Computed values

crystal  symmetry  case  method  result  measured
trigonal NaNi<sub>6</sub>O<sub>12</sub>  #162  (0001) face  r²SCAN  surface energy 0.02 J/m²  -
3C-AlN  -  -  r²SCAN, from the elastic constants  longitudinal sound speed of a polycrystal 10.89 km/s; shear sound speed of a polycrystal 6.37 km/s; Debye temperature from the elastic constants 943 K  AlN (P63mc): transverse speed of sound 6.36 km/s, Debye temperature 950 K; AlN (wurtzite, P63mc): longitudinal speed of sound 10127 m/s
LuCuZn₂Te₄  R3m, No. 160  -  r²SCAN+rVV10  shear modulus 26 GPa; Young's modulus 67 GPa  -
rhombohedral ZrNbC<sub>2</sub>  #166  -  r²SCAN  energy of formation -0.84 eV per atom  -
WSi4As2P4  P-6m2  -  rev-vdW-DF2  calculated band gap 0.35 eV  -
olivine-type Ca<sub>2</sub>GeO<sub>4</sub>  -  -  r²SCAN  density 3.56 g/cm³; energy above competing phases -34 meV/atom; cohesive energy 5.55 eV/atom  density 3.53 g/cm³ (γ, olivine type)
orthorhombic BaNbVO<sub>6</sub>  #26  -  HSE06  calculated least direct gap 3.51 eV; calculated band gap with spin-orbit coupling 3.01 eV  -
tetragonal PdCu<sub>3</sub>Be<sub>4</sub>  #139  (114) face  r²SCAN  surface energy 1.85 J/m²  -
orthorhombic TlGaO<sub>2</sub>  #19  -  r²SCAN+rVV10  net moment 0.00 μB per atom  -
trigonal Si<sub>3</sub>N<sub>4</sub>  #143  temperature: 300  r²SCAN  lattice thermal conductivity along c at 300 K by the Boltzmann equation in r2SCAN 134.30 W/(m K)  Si3N4 (β, P63/m): thermal conductivity 180 W/(m K) (along c, individual grain in sintered ceramic, thermoreflectance microscopy)
ErLuTe2  R-3m  -  r²SCAN, from the optical spectrum  plasma energy of the free electrons 5.90 eV  -
MgTeS3  P63  -  r²SCAN+rVV10  density 3.42 g/cm³; energy above competing phases 94 meV/atom; cohesive energy 3.30 eV/atom  -
tetragonal CaSn<sub>4</sub>Te<sub>5</sub>  #129  -  r²SCAN+rVV10  density 6.01 g/cm³; energy above competing phases 9 meV/atom; cohesive energy 3.46 eV/atom  -
SrAg2Si2  I4/mmm  spin-orbit: if heavy  phonons alone in r²SCAN, at 300 K  phonon-limited resistivity at 300 K 10.17 μΩ cm; mean free path of electrons at 300 K in r2SCAN, with any correction for spin-orbit coupling 15.4 nm  -
Na₃NdAs  P4/nmm, No. 129  -  r²SCAN  energy of formation -0.63 eV per atom  -
TiSe3  P21/m  -  r²SCAN+rVV10  volume 21.8 Å³ per atom  -